Calculated properties

| Crystal | Symmetry | Case | Theory | Remark | Result |
|---|---|---|---|---|---|
| α-cristobalite SiO2(101) with single silanols (one OH per surface Si) at 4.9 per nm² | - | reaction O-SiHCl2* + H2O → O-SiHCl(OH)* + HCl (co-reactant's ligand exchange; following O-H* + SiHCl3 → O-SiHCl2* + HCl; the grafted Si is bonded to one O of the surface), surface supercell of 1.63 nm² | transition-state theory on HSE06-D3(BJ)//r2SCAN+rVV10 | r2SCAN+rVV10 missed its lab check on barriers | log10 r (r in s⁻¹ per free site), from the gas phase at 1 Torr and 100 °C 2.2; log10 r (r in s⁻¹ per free site), from the gas phase at 1 Torr and 200 °C 2.1; log10 r (r in s⁻¹ per free site), from the gas phase at 1 Torr and 300 °C 2.0; log10 r (r in s⁻¹ per free site), from the gas phase at 1 Torr and 400 °C 2.0; log10 k_ads→TS (k in s⁻¹) at 100 °C 5.1; log10 k_ads→TS (k in s⁻¹) at 200 °C 6.6 |
| bare Cu(111) | - | Ge atom (bonded to 4 O, and to Cu of the surface) of intact adsorbed Ge(OMe)4, coverage 1.14 per nm² | PBEsol ΔSCF on r2SCAN+rVV10 geometries | not checked against measurements; a 3p hole stands in for the 3d one; at best metastable, as a reacted form is lower | core-level Ge 3d5/2 binding-energy shift (relative to Ge bonded to 4 O in gaseous Ge(OMe)4, after adding the adsorbate-free surface's work function) -2.69 eV |
| hydroxylated wz-ZnO(0001) (5.6 μ-OH nm⁻²) | - | N atom (in C4H12GaN2; bonded to 2 C and Ga, and to Zn of the surface) of the adsorbed product of the step O-H* + Ga(NMe2)3 → O-Ga(NMe2)2* + HNMe2, adsorbed at a surface density of 0.92 × 10¹⁴ per cm² | HSE06 ΔSCF on r2SCAN+rVV10 geometries | its lab check passed, but had no case like this; the slab has an unscreened polarization field; the slab's own field lowers the top's lines by roughly 0.2 eV against the substrate's; the product may have lower forms | binding energy Eb of the nitrogen 1s level with respect to the vacuum level of the surface without adsorbates (calibrated to one measured line) 401.68 eV |
| wurtzite gallium nitride | - | F_N–Sc_Ga pair, M_tot = 1 μ_B at q = +1, M_tot = 0 μ_B at q = 0 | DD-r2SCAN | one charge is never the lowest (negative U); it has rearranged away from the named sites; such values missed their lab check | Franck–Condon shift dFC in charge state +1, from the geometry of charge state 0 1.25 eV; Huang–Rhys factor in charge state +1, starting from the geometry of charge state 0 49; accepting-mode phonon energy ħΩ for charge state +1, along the +1/0 configuration coordinate 23 meV; Franck–Condon shift dFC in charge state 0, from the geometry of charge state +1 0.97 eV; Huang–Rhys factor in charge state 0, starting from the geometry of charge state +1 38; accepting-mode phonon energy ħΩ for charge state 0, along the +1/0 configuration coordinate 23 meV |
| Nb5B6 (niobium boride) | Cmmm, orthorhombic | with lattice parameters ordered a < b | r2SCAN + spin-orbit coupling | not checked against measurements | EPC constant λ 0.332; transport electron-phonon coupling constant λtr along a 0.328; transport electron-phonon coupling constant λtr along b 0.342; c-axis transport electron–phonon coupling constant 0.344; ω_log 36.0 meV |
| NiCl2* + H* → NiCl* + HCl* reaction on Ni/Si-terminated NiSi(111) predosed to 2.6 H per nm² | - | A = 1.16 nm² | RPBE//rev-vdW-DF2 | this method puts whole depositions too far uphill; the layer rearranges into a higher form than its reference, and a lower one may exist; it may split as it lands | ΔE_rxn (species adsorbed separately) 0.66 eV |
| interstitial O near the interface of SiO2 on Si(001) (model 3) | - | 2.4 Å into the amorphous SiO2 from interface 1, bonded to 2 Si at charge 0, bonded to 2 Si at charge -2 | r²SCAN | one site in one model; the defect moves or rebonds away from this site; its depth differs with its charge; the same calculation in HSE06 missed its lab check | U_eff (q = -1) 0.70 eV |
| In-Zn-O in the amorphous phase (In:Zn at. ratio 1:2) | - | O atom (bonded to 1 In and 2 Zn; 2.87 Å from the defect) at an O vacancy with one H 2.9 Å away (charge -1; as H on metal; the missing O was bonded to 1 In and 3 Zn; the metals nearest to the vacant site are Zn at 1.5 Å, Zn at 1.6 Å, Zn at 1.9 Å, In at 2.7 Å and In at 2.9 Å) | LAK on r2SCAN geometries | such values missed their lab check; a learned potential made the glass; metals trap two of the electrons, and in HSE06 such forms are almost never as stable as charge +1 | ¹⁷O quadrupolar coupling constant C_Q 4.12 MHz |
| gaseous Mo(N(CH3)2)3(HCOO) | - | - | PBE0-D3(BJ)//ωB97X-D3(BJ) | - | ΔE(singlet → triplet) 3.4 kJ mol⁻¹ |
| amorphous InGaZnO4 | - | Zn atom (bonded to 4 O; 3.31 Å from the defect) at an O vacancy with one H 4.0 Å away (charge -1; as H on metal; the missing O was bonded to 1 In, 1 Ga and 1 Zn; the metals nearest to the vacant site are Ga at 1.4 Å, In at 1.7 Å, Zn at 2.2 Å, Zn at 3.3 Å and In at 3.5 Å) | LAK on r2SCAN geometries | such values missed their lab check; a learned potential made the glass; metals trap two of the electrons, and in HSE06 such forms are almost never as stable as charge +1 | C_Q (e²qQ/h) of ⁶⁷Zn 17.4 MHz |
| rock-salt magnesium oxide | - | Zn_Mg, charge +1, spin 1/2, about D2h symmetry, nucleus: Mg with 6 O at 2.07 to 2.13 Å, 2.13 Å from the atom with the most spin, mean of 4 alike | PBEsol on HSE06 geometries | not a gapped ground state in this method; the sign means little, as η is near 1 | ²⁵Mg NQCC 0.75 MHz |
| gas-phase formation of MoBrCl4 and HCl from MoCl5 and HBr by protonolysis | - | - | r2SCAN-D4//ωB97X-D3(BJ) | the same calculation in ωB97M-V missed its lab check on transition metals' reaction enthalpies | reaction enthalpy ΔHr (298 K) -5.7 kJ mol⁻¹ |
| clean Pd(111) | - | reaction Ti(NMe2)4 → Ti(NMe2)3* + NMe2* (dissociative adsorption), surface supercell of 1.05 nm² | rev-vdW-DF2//r2SCAN+rVV10 | r2SCAN+rVV10 missed its lab check on barriers; crowded by its periodic images; its electronic state is in doubt; the saddle may be that of another motion | Ea (relative to the adsorbed state) 0.73 eV; TS energy vs. separated reactants -1.76 eV; backward reaction barrier 0.01 eV; energetic span δE, max(Ej − Ei) with state j after state i 0.73 eV |
| Mg,Ta-codoped polar orthorhombic Hf0.5Zr0.5O2 (Pca2₁) with 6.25% Mg and 12.5% Ta on the cation sites | - | fully relaxed Hf13Zr13Ta4Mg2O64 supercell, one special quasi-random structure | HSE06 | not checked against measurements | a-axis length 5.248 angstrom; lattice constant b 5.015 angstrom; c 5.054 angstrom |
| reaction Ru(dmpd)2* → Ru(dmpd)* + dmpd* on Ru(10-15) precovered with 5.9 NH per nm² | - | 1.69 nm² cell, dmpd: 2,4-dimethylpentadienyl | r2SCAN+rVV10//rev-vdW-DF2 | the same calculation in rev-vdW-DF2 missed its lab check on clean surfaces' barriers; the layer rearranges into a higher form than its reference, and a lower one may exist; the search may have missed a lower arrangement of the layer; DFT didn't follow the whole path | activation energy from the adsorbed reactant 0.21 eV; apparent activation energy relative to the gas-phase reactant -1.99 eV |
| non-crystalline As2Se3 | - | reaction As-As + HF → As-F + H-As of one molecule with one As-As bond, at one 2.57 Å bond picked for a low product, with the attacked As bonded to 2 Se and 1 As, and the leaving As to 2 Se and 1 As at angles of 97° and 98° to the bond, with the molecule beside it, before it reacts | r2SCAN+rVV10 | a learned potential made the glass | distance of the leaving As from the As under attack 2.54 angstrom; distance between the attacked As and the F of the molecule 2.95 angstrom; distance between the F of the molecule and the transferred H 0.97 angstrom; d(As_leaving–H_transferred) 6.16 angstrom |
| In-Ga-O in the amorphous phase (In:Ga at. ratio 3:1) | - | O atom (bonded to 3 In; 3.04 Å from the defect) at an O vacancy (charge 0; the missing O was bonded to 3 In; nearest metals In at 1.6 Å, In at 2.2 Å, In at 2.6 Å, In at 2.8 Å and Ga at 3.0 Å) | r²SCAN | such values missed their lab check; a learned potential made the glass | ¹⁷O quadrupolar coupling constant C_Q 4.63 MHz; electric field gradient asymmetry parameter 0.24 |
| Al2O3(0001) (α phase, bare surface) | - | band of the Al-F stretch of F bonded to Al (one mode per cell) at the reacting site after the step MoF6 → MoF5* + F*, simulation cell of 1.4 nm² | rev-vdW-DF2 | such values missed their lab check in r2SCAN+rVV10; the product may have lower forms | harmonic normal-mode frequency 793 cm-1 |
| interstitial F at the metastable form of the coincidence interface of C54 TiSi2(001) with N-terminated TiN(111) | - | one solute atom per 1.38 nm², matched at 7:19 surface cells, rotated by 4.2°, TiN strained by -3.1% and -3.6%, with a the shortest axis and c the longest | r²SCAN | not checked against measurements; an idealized interface, with no sites tried inside the TiN; the clean interface may be only metastable; the fracture surfaces are metastable; the host has moments that may be an artifact; the conductor would break within itself first | fracture-surface segregation energy of an interstitial solute relative to bulk TiSi2, solute on the TiSi2 side (negative if bound) -5.86 eV |
| m-hafnia | - | Ca_Hf–Ti_Hf pair, charge -2, atom: Ti with 7 O at 1.78 to 2.56 Å, part of the defect | r²SCAN | - | Ti Bader charge q (ground state) 2.29 e |
| gaseous As(iPr)Cl2 | - | name: dichloro(isopropyl)arsine | G0W0@ωB97X-D3(BJ)//ωB97X-D3(BJ) | - | ionization energy of occupied level 7, counted from the highest, degenerate levels grouped 13.9 eV; ionization energy of occupied level 8, counted from the highest, degenerate levels grouped 14.2 eV; ionization energy of occupied level 9, counted from the highest, degenerate levels grouped 14.8 eV; ionization energy of occupied level 10, counted from the highest, degenerate levels grouped 15.5 eV; ionization energy of occupied level 11, counted from the highest, degenerate levels grouped 16.1 eV; ionization energy of occupied level 12, counted from the highest, degenerate levels grouped 18.5 eV |
| •N≡Ga3 dangling bond with an added F, near the interface of SiO2 on polar-face GaN | - | 1.1 Å deep in GaN, interface 2, N-face (000-1) GaN/SiO2 | HSE06 | one site in one model | net spin magnetic moment in charge state +2 0.00 Bohr magnetons; shortest interatomic distance from the F atom to a bonded neighbour, N, charge state +2 1.434 angstrom; partial charge of the fluorine atom from intrinsic atomic orbitals, charge state +2 -0.19 e |
| aqueous Sn-O scission with the HF/H3O⁺ pair as the etchant (SnF3-OSn(OH)3 cluster for SnO2) | - | 3 additional explicit water molecules, 1 M preassociated etchant, incoming ligand binds to the metal first | ωB97M-V/C-PCM//B3LYP-D4 | this method missed its lab check; the metal has fewer neighbors than in many solids, so may react far more easily than its film; the metal may hold too few waters; ωB97M-V's barriers on metals are below measured ones; forms with a further bridge, which can be much lower, were left out | effective activation Gibbs energy at 25 °C (maximum rise above the lowest preceding minimum, reactants included) 49.2 kJ mol⁻¹; log10 of the per-bond transition state theory rate in s⁻¹ at 25 °C with 1 M preformed etchant complex 4.2 |
| ZnSe (space group F-43m) doped with Cl to 1.4×10²¹ cm⁻³ (6.25% substitution of Se) | - | periodic dopants in the neutral charge state, lattice vectors of the r2SCAN-relaxed undoped host, spin-orbit effects omitted | HSE06 on r2SCAN geometries | not checked against measurements | no. of mobile electrons per dopant atom 1; calculated undoped band-gap energy Eg0 2.377 eV |